With r2SCAN, we obtain for intermetallic PtCu2Zn (P4/mmm) an imaginary part of the dielectric constant due to interband transitions at 0.5 eV of 23, an imaginary part of the dielectric constant due to interband transitions at 0.75 eV of 23, an imaginary part of the dielectric constant due to interband transitions at 1 eV of 33, an imaginary part of the dielectric constant due to interband transitions at 1.25 eV of 29, an imaginary part of the dielectric constant due to interband transitions at 1.5 eV of 26 and an imaginary part of the dielectric constant due to interband transitions at 2 eV of 18.

With r2SCAN, we obtain for TaP3 (Imm2) an average Bader volume per Ta atom of 12.9 Å³ and an average Bader volume per P atom of 17.0 Å³.

With r2SCAN, we obtain for intermetallic TaCrPt2 (P4/mmm) a volume-normalised absorption cross-section of a small spherical particle in water over 400–700 nm of 9.5 μm²/μm³ and a volume-normalised absorption cross-section of a small spherical particle in water over 700–1350 nm of 4.9 μm²/μm³.

Calculations on MnFeRh14 (P4/mmm) with r2SCAN yield a Mn 3d orbital occupancy per atom of 5.5, an occupied Mn 3d band center relative to the Fermi level of -2.81 eV, a Fe 3d orbital occupancy per atom of 6.4, an occupied Fe 3d band center relative to the Fermi level of -3.72 eV, a Rh 4d orbital occupancy per atom of 8.2 and an occupied Rh 4d band center relative to the Fermi level of -3.03 eV.

Calculations on intermetallic CrMn4Ga (C2/m) with r2SCAN yield a mean net atomic charge of Cr from Bader analysis of 0.18 e, a mean net atomic charge of Mn from Bader analysis of 0.10 e and a mean net atomic charge of Ga from Bader analysis of -0.57 e.

Calculations on LaAsP (P21/c) with r2SCAN yield a m_e* of 0.44 m₀.

With r²SCAN+U+rVV10, we obtain for CsCuVCl6 (cesium copper vanadium chloride) (C2) a formation energy relative to the convex hull of 50 meV/atom and a mass density of 2.92 g/cm³.

Calculations on Ti6FeSb2 (P-62m) with r2SCAN yield a N(E_F) of 0.84 per eV per atom.